DFT results

| Compound | Symmetry | Theory | Result |
|---|---|---|---|
| WRuCoSi3 | Pmm2, no. 25 | r2SCAN | density of states within about 0.2 eV of the Fermi level 0.410 states/eV per atom |
| Mn4CdGaC2 | P-6m2, no. 187 | r2SCAN | density of states within about 0.2 eV of the Fermi level 0.343 states/eV per atom; spin polarisation near the Fermi level -31.95 %; largest spin moment on one atom 2.834 μB |